| formula | system | functional | remark | isotropic ¹⁷O hyperfine coupling [MHz] | principal ¹⁷O hyperfine value (smallest in size) [MHz] | principal ¹⁷O hyperfine value (middle in size) [MHz] | principal ¹⁷O hyperfine value (largest in size) [MHz] |
|---|---|---|---|---|---|---|---|
| amorphous InGaZnO4 with a low mass density of 5.53 g cm⁻³ | O atom (neighbours In at 2.05 Å (which has 5 O), In at 2.05 Å (4 O), In at 2.19 Å (6 O); 3.08 Å from the defect) at an O vacancy with one H 2.4 Å away (charge 0; as H on metal; the missing O was bonded to 2 In and 1 Zn; the metals nearest to the vacant site are In at 1.9 Å, In at 2.3 Å, Zn at 2.4 Å, In at 3.2 Å and Zn at 3.3 Å) | r²SCAN | not checked against measurements; a learned potential made the glass; this form is never the stable one in HSE06 | -34.9 | -18.5 | -19.6 | -66.6 |
| In-Ga-Zn oxide (amorphous, 1:1:2 metal atomic ratio) | O atom (neighbours Ga at 1.82 Å (which has 4 O), Zn at 1.93 Å (4 O), In at 2.17 Å (4 O); 3.04 Å from the defect) at an O vacancy holding one H (charge 0; as H on metal; the missing O was bonded to 1 In and 2 Zn; nearest metals Zn at 1.7 Å, Zn at 2.0 Å, In at 2.3 Å, Zn at 3.0 Å and Zn at 3.1 Å) | r²SCAN | not checked against measurements; a learned potential made the glass; this form is never the stable one in HSE06 | -95.0 | -74.0 | -75.0 | -137 |
| a-In-Zn-O (cation ratio In:Zn = 1:2) | O atom (neighbours Zn at 2.05 Å (which has 5 O), In at 2.18 Å (5 O), In at 2.25 Å (6 O), In at 2.31 Å (5 O); 3.13 Å from the defect) at an O vacancy with one H 2.0 Å away (charge 0; as H on metal; the missing O was bonded to 2 In and 2 Zn; the metals nearest to the vacant site are Zn at 1.9 Å, In at 2.0 Å, In at 2.2 Å, Zn at 3.0 Å and Zn at 3.3 Å) | r²SCAN | not checked against measurements; a learned potential made the glass; it may ionize in a larger cell; this form is never the stable one in HSE06 | -37.0 | -29.4 | -29.5 | -52.2 |
| a-Ga-Zn-O (cation ratio Ga:Zn = 1:5) | O atom (neighbours Ga at 1.83 Å (which has 3 O), Zn at 1.99 Å (4 O), Zn at 2.20 Å (5 O), Zn at 2.21 Å (5 O); 2.95 Å from the defect) at an O vacancy with one H 3.4 Å away (charge 0; as H on metal; the missing O was bonded to 1 Ga and 3 Zn; the metals nearest to the vacant site are Ga at 1.6 Å, Zn at 1.9 Å, Zn at 2.4 Å, Zn at 2.5 Å and Zn at 3.3 Å) | r²SCAN | not checked against measurements; a learned potential made the glass; the structure isn't a minimum in HSE06; this form is never the stable one in HSE06 | -39.2 | -25.7 | -25.8 | -66.1 |